Simulation summary

GGA-PBEsol run on tetragonal ScPt2Zn [#139], neutral scandium on the platinum site (ScPt), supercell of 32 atoms finished: density of states N(E) averaged over approximately E_F ± 0.4 eV = 0.369 states/eV per atom